| Formula | Symmetry | System | Method | Result |
|---|---|---|---|---|
| triclinic In7As2Sb5 | P1 | neutral As on the Sb site (As_Sb) (site 3 of 5), 42-atom cell | TM | calculated gap between filled and empty levels 0.000 eV |
| tetragonal Sb2H8IBr | P4mm | - | HSE06+BSE | refractive index at 589 nm with excitons 2.438 |
| MgRuCoSi | F-43m | - | DFT-r2SCAN | lattice constant a 5.807 Å; density 7.203 g/cm³; mean distance to the nearest neighbour 2.515 Å; shortest distance between two atoms 2.515 Å |
| KZnB3O6 | P-1 | - | evGW0@r2SCAN | calculated widest gap near the Fermi level 7.628 eV; calculated gap between filled and empty levels 7.628 eV |